Task: estimate the PET-OMAD-S (machine-learned potential) result for CaCu2SiS2Se2 in Fmm2.
Answer: mean atomic volume 20.5 A^3/atom

Task: estimate the GGA-PBEsol result for Hf<sub>2</sub>PdNi<sub>3</sub>Al<sub>2</sub> in P-4m2.
Answer: mean atomic volume 14.3 A^3/atom

Q: What does GGA-PBEsol give for Si<sub>2</sub>CGe in I-42d?
A: The mean atomic volume is 14.8 A^3/atom.

Q: What does DFT-LDA give for KTlBr<sub>2</sub> in P4/mmm?
A: The mean atomic volume is 32.7 A^3/atom.

Task: estimate the HSE result for Ni3MgC in Pm-3m (remark: doubtful: the cells may be in different spin or electronic states, so their differences needn't come from the stated change).
Answer: mean atomic volume 10.8 A^3/atom

Q: What does HSE give for Zr6Ga2FeN3 in C2/m?
A: The mean atomic volume is 15.9 A^3/atom.

Task: estimate the r2SCAN+rVV10 result for HfCo<sub>2</sub>Ag in P4/mmm.
Answer: mean atomic volume 14.0 A^3/atom

Task: estimate the rVV10 result for Cd<sub>2</sub>MnI<sub>5</sub>Cl in Cm (+1.5% uniaxial strain parallel to [100]).
Answer: mean atomic volume 34.3 A^3/atom

Task: estimate the DFT-LDA result for HfSe2Br2 in P-1.
Answer: mean atomic volume 25.4 A^3/atom

Task: estimate the HSE result for TiZrZn<sub>2</sub> in P4/mmm.
Answer: mean atomic volume 16.9 A^3/atom

Q: What does r²SCAN give for Zn2CdHgSe4 in I-42m?
A: The mean atomic volume is 25.8 A^3/atom.

Q: What does GGA-PBEsol give for Nb<sub>8</sub>Ta<sub>3</sub>W in C2/m?
A: The mean atomic volume is 17.4 A^3/atom.